Calculated properties

Formula & Space group & System & Method & Result \\
\hline
SnHfZn2O6 & P21/c, monoclinic & - & DFT (PBEsol) & length of lattice vector a 5.306 angstrom; lattice constant b 5.353 angstrom; lattice constant c 9.434 angstrom; density ρ 7.834 g/cm³; average nearest-neighbor distance 2.020 angstrom; β (conventional cell) 124.0 degrees \\
Al2PAs & R3m & -1.2% biaxial strain in the (0001) plane & PET-MAD-S 1.6 (machine-learned potential) & volume 21 Å^3/atom \\